Computed values

Task: estimate the r²SCAN+D3(BJ) result for Al substituting for B in MoB3 (R-3m) (1 in 24).
Answer: substitution energy 3.33 eV

Q: What does vdW-DF-C09 give for the Zr(Ca) defect in orthorhombic Ca2IrPt3Si4 (C222) (1 of 6 replaced) (remark: doubtful: it includes the strain energy of another functional's geometry)?
A: The substitution energy is 0.42 eV.

Q: What does r2SCAN meta-GGA give for Cu substituting for Ag in ScAg2In (Fm-3m) (1 in 16)?
A: The substitution energy is 0.09 eV.

Task: estimate the rVV10 result for P substituting for Ge in La2GeI2 (R-3m) (1 in 7) (remark: doubtful).
Answer: substitution energy -1.75 eV

Q: What does HSE06 hybrid DFT give for the W(Nb) defect in L21 AlNbRu2 (1 of 8 replaced)?
A: The substitution energy is 1.70 eV.

Q: What does DFT (PBEsol) give for Ni substituting for Pt in PtAs (P-3m1) (1 in 18)?
A: The substitution energy is 0.61 eV.

Q: What does HSE06 hybrid DFT give for the Pb(Sn) defect in tetragonal ordered CdSn0.5Si0.5As2 (I-4) (1 of 4 replaced) (remark: doubtful: it includes the strain energy of another functional's geometry)?
A: The substitution energy is 0.65 eV.

Task: estimate the HSE06 hybrid DFT result for the As(Sc) defect in wolframite-type O4ScTa (P2/c) (1 of 4 replaced).
Answer: substitution energy 7.91 eV

Task: estimate the PET-OMat-S (machine-learned potential) result for the Ru(Co) defect in hexagonal CoNb2Ni3 (P6_3/mmc) (1 of 6 replaced).
Answer: substitution energy -0.09 eV

Q: What does r2SCAN meta-GGA give for Ti substituting for Rh in Mg2RhBiO6 (R3) (1 in 4)?
A: The substitution energy is -7.02 eV.

Q: What does vdW-DF2 give for Pb substituting for Na in CsKNa2Te2 (C2/m) (1 in 8) (remark: doubtful: it includes the strain energy of another functional's geometry)?
A: The substitution energy is 2.10 eV.

Task: estimate the r2SCAN meta-GGA result for Rh substituting for Co (14-fold site) in RuCo2Ni2Al5 (Cm) (1 in 6) (remark: doubtful: it includes the strain energy of another functional's geometry).
Answer: substitution energy -1.18 eV